Calculated properties

As₄CdGa₂Si (space group #121)
functional: r²SCAN-L
theoretical lowest direct bandgap: 0.556 eV